First-principles data

formula & symmetry & functional & bandgap calculated with spin–orbit coupling (SOC) [eV] & experimental value \\
\hline
TeSe & #225 & r2SCAN+rVV10 & 0.00 & Se0.5Te0.5 (alloy, P3121): optical gap = 0.75 eV (approximate, nominal composition, optical absorption) \\